Computed values

When YScMnNiIr (space group Pmmm) is calculated with DFT-r2SCAN, the ΔHf is -0.54 eV/atom.
When BaMn3RuF11 (space group P6_3, #173) is calculated with DFT-r2SCAN, the ΔHf is -2.88 eV/atom.